| formula | space group | method | remark | mixing enthalpy with respect to Pmn21 Zn2InPN4 and Pmn21 Cd2InPN4 [meV per atom] |
|---|---|---|---|---|
| Zn3CdIn2P2N8 | P1 | r²SCAN+D4 | doubtful: it includes the strain energy of another functional's geometry | 12.93 |